First-principles data

r2SCAN+rVV10 predicts that the (010) surface of Zn4GeTe5 in Imm2 has a surface energy of 0.16 J/m².